DFT results

Crystal, Symmetry, Theory, Mean atomic volume [Å^3/atom]
rhombohedral Au6Co9O20, R-3m, r²SCAN+U, 12.1
trigonal Ag3AsSn6, P-3m1, r2SCAN, 25.3